Computed values

We ran detailed balance with unit sticking on rev-vdW-DF2 on (CH3)3CNH2 adsorbed on the Ir(111) surface (remark: this method missed its lab check on binding energies) and found that its log10 of the desorption rate constant in s⁻¹ at 200 °C is 1.7, its log10 of the desorption rate constant in s⁻¹ at 300 °C is 4.4 and its log10 of the desorption rate constant in s⁻¹ at 400 °C is 6.3. When Pd on Ta's site in theta-TaN (space group P-6m2) is calculated with PBEsol (remark: not checked against measurements), the minimum principal component of the elastic dipole tensor (positive = expansive) is -4.4 eV, the middle principal value of the elastic dipole tensor Pij (positive = expands the crystal) is 4.8 eV and the largest principal value of the elastic dipole tensor (positive for lattice expansion) is 4.8 eV.